BaAuIn2Si (Fmm2) / SOGGA / average DOS within approximately ±0.4 eV of the Fermi level 0.370 states/eV per atom